Calculated properties

With r2SCAN on r2SCAN+rVV10 geometries, we obtain for a W atom (in F4W; bonded to 4 F, and to 2 O of the surface) of the adsorbed product of the step WF5* → WF4* + F* (earlier: WF6 dissociates at its bond to F) on bare monoclinic HfO2(-111) (coverage 0.76 per nm²) (remark: the product may have lower forms; less sure, as electrons probably drifted into a level that the hole pulls down) a QTAIM charge of W in the presence of the core hole, including the hole's charge of 3.00 e and a change in adsorbate Bader electron population from the ground state to the core-hole state (overestimates electron transfer) of 0.77.

With DD-r2SCAN, we obtain for the Si-Al pair (SiGe–AlGe) in rutile GeO2 (lowest formation energy configuration for each q) (remark: not checked against measurements) an Ω_rel for q = -1 with EF at the valence-band maximum of -4.3 Å³, a relaxation volume of the defect with charge -1, electron chemical potential at the CBM of -12.7 Å³, a slope of defect formation energy vs. (001) biaxial tensile strain, charge state -1, Fermi level at VBM of 66 meV/% and a ∂E_form/∂ε for [100] uniaxial loading with free lateral relaxation, tensile strain positive, charge -1, Fermi energy at the VBM of 17 meV/%.

With r2SCAN molecular dynamics, we obtain for the recoil ejection of Mo from the surface of monolayer of MoS2 with S replaced by O at 2.9 per nm² (Mo kicked along the outward surface normal with 19.8 eV, bonded by 4 Mo-S and 2 Mo-O bonds, 1.66 Å beneath the topmost atom, 1.40 nm² supercell, T = 0 K, single trajectory) a maximum restoring force on the Mo atom of 10.99 eV/Å, a vertical rise Δz of Mo at maximum force of 0.62 Å, a polar angle of the outgoing velocity as the Mo comes free of 26 °, a lateral translational energy of Mo upon detachment from the surface of 0.15 eV, a kinetic energy Ek of the slab as the molybdenum atom comes free of the surface of 3.89 eV and a max atomic displacement (slab atoms, at the time of Mo escape) of 0.69 Å.

Calculations on the aqueous-phase oxidation of the silicon–germanium bond in SiH3-GeH3 (a model cluster for SiGe) using H2O2 as the oxidant along with HCl (3 extra waters included explicitly, relative to the preassociated etchant at 1 M, single-step oxidation path) with PBE0-D3(BJ)/SMD//B3LYP-D4 (remark: this method missed its lab check; ωB97M-V's barriers for Ge and SiGe are far above those from measured etch rates) yield a Gibbs free energy barrier at 25 °C (largest rise from the reactants or any preceding minimum) of 122.0 kJ/mol and a log10 of the Eyring rate constant per bond (s⁻¹) at 25 °C and 1 M preassociated etchant of -8.6.

With GGA-PBEsol, we obtain for a single antimony adatom at a close-packed step of Ta(110) (remark: not checked against measurements) an E_ads(step foot) relative to the gas-phase atom (negative = exothermic) of -5.595 eV.

Calculations on Co interstitial in a-Zr2Al2O7 (charge q = +2, EF − E_VBM = Eg/2, mean of the per-cell minimum-energy sites) with DD-PBE0 on r2SCAN geometries (remark: not checked against measurements; a learned potential made the glass) yield a formation energy with μ_Co set to the energy of an isolated Co atom of -3.87 eV.

With r2SCAN with HSE06 band edges, we obtain for a Cr atom occupying a Si lattice site (CrSi) in Si2CN4 (Aea2) (chemical potentials referenced to the elemental phases) (remark: not checked against measurements) an energy of defect formation with the Fermi level at the gap centre of 2.80 eV and a stable charge state q at midgap EF of 0.00 e.

Calculations on the surface reaction H2O(ads) + F(ads) → HF(ads) + OH(ads) on Rh(100) with RPBE//rev-vdW-DF2 (remark: not checked against measurements) yield an energy of reaction with all species adsorbed separately of 0.07 eV.